Computed values

Crystal; Symmetry; System; Functional; Result
YCuAl; P-62m; -; r²SCAN; "shear modulus 45 GPa; Young's modulus 116 GPa"
monoclinic Ti7MnSr5Ba3O24; Cm, #8; -; r²SCAN+U; "shear modulus 92 GPa; Young's modulus 227 GPa"
orthorhombic Pd2Zr; Immm, #71; (110)-oriented surface; r²SCAN+rVV10; surface energy 1.80 J/m2
chalcopyrite NaPN2; -; -; r²SCAN; net moment 0.00 μB/atom